{"formula": "orthorhombic-I hafnium dioxide", "sg": "Pbca", "case": "niobium substitutional on hafnium (Nb_Hf)", "xc": "hybrid DFT (HSE06)", "transition level above valence band (+1/0) [eV]": 3.66, "transition level below conduction band (+1/0) [eV]": 2.31, "transition level above valence band (0/-1) [eV]": 4.34, "transition level below conduction band (0/-1) [eV]": 1.63}
{"formula": "MoCoP", "sg": "Pnma", "case": "(210) surface, ending in P over Mo", "xc": "DFT (r2SCAN)", "work function [eV]": 4.6}
{"formula": "hexagonal actinium(III) chloride", "sg": "P6_3/m", "case": "strontium substitutional on actinium (Sr_Ac)", "xc": "r2SCAN+rVV10 with HSE06 band edges", "remark": "further charges may be stable", "emission width at 300 K (electron capture at charge 0) [eV]": 0.73}
{"formula": "B-Ta2O5", "sg": "C2/c", "case": "C on Ta's site", "xc": "r2SCAN with HSE06 band edges", "unpaired electrons (charge +3)": 0.00, "unpaired electrons (charge +2)": 1, "unpaired electrons (charge +1)": 0.00, "unpaired electrons (charge -1)": 0.00}
{"formula": "rooseveltite (bismuth orthoarsenate)", "case": "arsenic self-interstitial (As_i)", "xc": "hybrid DFT (HSE06)", "transition level above valence band (0/-1) [eV]": 3.31, "transition level below conduction band (0/-1) [eV]": 1.51}
{"formula": "zircon (ZrSiO4)", "case": "(100) facet, O-terminated, with ZrSiO2 beneath", "xc": "DFT (r2SCAN)", "outer atoms move out from slab middle (O) [Å]": -0.06}
{"formula": "Ca3SeS2", "sg": "P-3m1", "case": "Cl on S's site, in the growth that favours it most", "xc": "r2SCAN with HSE06 band edges", "formation energy with Fermi level in mid gap [eV]": -1.23}
{"formula": "SrW0.5Cr0.5O4", "sg": "I4_1/a", "case": "random solid solution", "xc": "hybrid DFT (HSE06)", "calculated band gap with spin-orbit coupling [eV]": 4.11}
{"formula": "rhombohedral silicon oxide phosphate", "sg": "R-3", "case": "oxygen-site vacancy (V_O), Wyckoff site 18f, x = 0.06, y = 0.21, z = 0.96, optimal growth conditions for forming this defect", "xc": "r2SCAN with HSE06 band edges", "remark": "further charges may be stable", "formation energy with Fermi level at valence band top (charge +2) [eV]": -3.75, "formation energy with Fermi level at valence band top (charge +1) [eV]": -0.96, "formation energy with Fermi level at valence band top (charge 0) [eV]": 1.67, "formation energy with Fermi level at valence band top (charge -1) [eV]": 8.80, "formation energy with Fermi level at valence band top (charge -2) [eV]": 16.55}
{"formula": "orthorhombic V2SiO4", "sg": "Pnma", "case": "(100) facet, V-terminated, with 2 O beneath, from the bulk band edges", "xc": "hybrid DFT (HSE06)", "ionization energy [eV]": 3.5}
{"formula": "monoclinic Ba8Rh2Au3", "sg": "C2/m", "xc": "DFT (r2SCAN)", "states at Fermi level with spin-orbit coupling [per eV per atom]": 0.60}
{"formula": "AgPS", "sg": "Pnma", "case": "(011) surface, ending in Ag over P, from the bulk band edges", "xc": "DFT (r2SCAN)", "ionization energy [eV]": 5.2}
{"formula": "In3GaO6", "sg": "R-3", "case": "(10-11) surface, ending in half a plane of Ga over O", "xc": "DFT (r2SCAN)", "outer atoms move out from slab middle (Ga) [Å]": -0.23}
{"formula": "hexagonal La3AgSiS7", "sg": "P6_3", "case": "(10-11) facet, S-terminated, with a half layer of S, Ag, La (out of LaS) and La2S2 beneath, from the bulk band edges", "xc": "DFT (r2SCAN)", "electron affinity [eV]": 3.5}
{"formula": "monoclinic Ba3As2P4O16", "sg": "C2/c", "case": "potassium substitutional on barium (K_Ba), on the 8f position with (x, y, z) = (0.21, 0.07, 0.77)", "xc": "r2SCAN with HSE06 band edges", "remark": "further charges may be stable", "transition level above valence band (0/-1) [eV]": 1.58, "transition level below conduction band (0/-1) [eV]": 4.59}
{"formula": "monoclinic hexavanadium tridecaoxide", "sg": "C2/m", "case": "(100) facet, O-terminated, with O and V beneath", "xc": "DFT (r2SCAN)", "work function [eV]": 7.0}